First-principles data

NaInSnO4 (Pnma) by r²SCAN => formation enthalpy -1.86 eV/atom